First-principles data

formula & space group & method & result \\
\hline
Tl$_{2}$ReI$_{4}$Cl$_{2}$ & #12 & r2SCAN+rVV10 & hole mass (at 21° from [101]) 1.4 m_e; hole mass (along b) 1.5 m_e; hole mass (at 16° from [10−1]) 1.6 m_e \\
La$_{2}$YAuTe$_{5}$ & #36 & r2SCAN+rVV10 & hole mass (along a) 0.13 m_e; hole mass (along c) 0.56 m_e; hole mass (along b) 1.0 m_e \\
K$_{2}$LiZnBr$_{5}$ & #36 & r2SCAN+rVV10 & hole mass (along a) 0.76 m_e; hole mass (along c) 21 m_e \\
C$_{17}$H$_{12}$BrNO & #2 & r2SCAN+rVV10 & hole mass (at 15° from [11−1]) 2.9 m_e; hole mass (at 23° from [111]) 4.9 m_e; hole mass (at 27° from the normal to the bc plane) 7.0 m_e \\
Ba$_{2}$InMoO$_{6}$ & #166 & r2SCAN+U & hole mass (in the ab plane) 3.8 m_e; hole mass (along c) 36 m_e \\
KAc(SeO$_{3}$)$_{2}$ & #148 & r2SCAN & hole mass (in the ab plane) 2.6 m_e; hole mass (along c) 0.93 m_e \\
CsAgInBr$_{6}$ & #5 & r2SCAN+rVV10 & hole mass (along b) 18 m_e; hole mass (at 10° from the normal to the bc plane) 30 m_e; hole mass (at 10° from c) 35 m_e \\
In(SH)Se & Cmc21 & r2SCAN+rVV10 & hole mass (along a) 0.24 m_e; hole mass (along c) 2.9 m_e; hole mass (along b) 14 m_e \\
HoWO$_{4}$Cl & #12 & r2SCAN & hole mass (along c) 0.57 m_e \\
Ca$_{7}$Mg$_{2}$N$_{6}$ & #12 & r2SCAN & hole mass (at 3° from [101]) 1.9 m_e; hole mass (along b) 3.2 m_e; hole mass (at 6° from [10−1]) 6.7 m_e \\
Fr2HgTe2 & C2/m & r2SCAN+rVV10 & hole mass (at 7° from the normal to the ab plane) 0.91 m_e; hole mass (along b) 1.6 m_e; hole mass (at 7° from a) 2.0 m_e \\
K$_{2}$TiW$_{3}$O$_{12}$ & #166 & r2SCAN & hole mass (in the ab plane) 2.9 m_e; hole mass (along c) 1.5 m_e \\
C$_{12}$H$_{12}$BrP & #12 & r2SCAN+rVV10 & hole mass (along b) 0.85 m_e \\
C$_{4}$H$_{18}$Ca$_{2}$Cl$_{4}$O$_{8}$ & #14 & r2SCAN+rVV10 & hole mass (along a) 4.0 m_e; hole mass (along b) 7.3 m_e \\
Gd$_{2}$SeCl$_{4}$ & #15 & r2SCAN & hole mass (along c) 0.52 m_e \\
BaPtF & #166 & r2SCAN & hole mass (in the ab plane) 0.69 m_e \\